Calculated properties

Crystal  Symmetry  Functional  Result  measured
TiAg3  I4/mmm  EAM (force field)  shear modulus (VRH average) 30.94 GPa; modulus of elasticity (Hill average) 84.77 GPa; elastic stiffness coefficient c11 128.4 GPa; elastic stiffness coefficient c12 99.71 GPa; elastic stiffness coefficient c13 97.87 GPa; elastic stiffness coefficient c33 128.7 GPa  -
NiAs-type AlAs  -  HSE12s  calculated band-gap energy 0.0 eV  AlAs (zincblende): band gap 2.23 eV (indirect, X valley)